Simulation summary

1. cubic Tb4MgNi in F-43m, No. 216: r2SCAN meta-GGA (remark: 4f moments left out) magnetic moment per atom 0.00 Bohr magnetons per atom